First-principles data

Within DFT-PBE, PtNi3Ge2Si2 [Pm] (-1.5% biaxial strain in the (001) plane, other dimensions held) is found to have a mean distance to the nearest neighbour of 2.335 Å, a shortest distance from Si to its first shell of neighbours of 2.241 Å and a longest distance from Si to its first shell of neighbours of 2.736 Å.
Within PBE+D3(BJ), PtSn2Nb2S10 [Cm] (+4.5% shear strain between [001] and [010]) (remark: doubtful: the cells may differ in a second way, such as a distortion that only some of them made, so their differences needn't come from the stated change) is found to have a mean distance to the nearest neighbour of 2.407 Å and a longest distance from S to its first shell of neighbours of 2.748 Å.
zinc-blende InP [F-43m] (+3% biaxial strain in the (001) plane, other dimensions held) was studied in DFT-PBEsol, where its mean distance to the nearest neighbour equals 2.593 Å, its shortest distance from P to its first shell of neighbours equals 2.593 Å and its longest distance from P to its first shell of neighbours equals 2.593 Å.
Within DFT-PBE, a sheet of TiSe2 (-2% biaxial strain in its plane) is found to have a mean distance to the nearest neighbour of 2.553 Å, a height between the outermost atoms of 3.170 Å, a shortest distance from Ti to its first shell of neighbours of 2.553 Å and a longest distance from Ti to its first shell of neighbours of 2.553 Å.
In3AlAs4 [R3m] (on the lattice of In3AlP4) was studied in DFT-PBEsol, where its mean distance to the nearest neighbour equals 2.477 Å and its mean distance from the As site to its 4 nearest neighbours equals 2.503 Å.
Within PBE+D3(BJ), HfZrS2Se2 [P3m1] (+2.4% biaxial strain in the (0001) plane, other dimensions held) is found to have a mean distance to the nearest neighbour of 2.608 Å, a shortest distance from Zr to its first shell of neighbours of 2.567 Å and a longest distance from Zr to its first shell of neighbours of 2.708 Å.
NaLi7O4 [P-43m] (+1.5% shear strain between [110] and [001]) was studied in DFT-PBE, where its mean distance to the nearest neighbour equals 2.029 Å, its shortest distance from Na to its first shell of neighbours equals 2.164 Å and its longest distance from Na to its first shell of neighbours equals 2.392 Å.
Within DFT-PBEsol, Fe3Co3Mn2 [Pmmm] (on the lattice of Fe3Co3Pt2) is found to have a mean distance to the nearest neighbour of 2.517 Å and a mean distance from the Mn site to its 12 nearest neighbours of 2.577 Å.
AgInCl4 [C2/m] (on the lattice of AuInCl4) was studied in PBE+D3(BJ), where its mean distance to the nearest neighbour equals 2.568 Å and its mean distance from the Ag site to its 4 nearest neighbours equals 2.711 Å.
Within PBE+D3(BJ), In3GaTe4 [P3m1] (+2% biaxial strain in the (0001) plane, other dimensions held) is found to have a mean distance to the nearest neighbour of 2.779 Å, a shortest distance from Ga to its first shell of neighbours of 2.637 Å and a longest distance from Ga to its first shell of neighbours of 2.764 Å.
ScAl3N4 [P-43m] (on the lattice of GaAl3N4) was studied in DFT-PBEsol, where its mean distance to the nearest neighbour equals 1.894 Å and its mean distance from the Sc site to its 4 nearest neighbours equals 2.008 Å.
ZrVMn [Imma] (+1.5% uniaxial strain along [010], other dimensions held) was studied in DFT-PBE, where its mean distance to the nearest neighbour equals 2.659 Å, its shortest distance from Mn to its first shell of neighbours equals 2.530 Å and its longest distance from Mn to its first shell of neighbours equals 2.538 Å.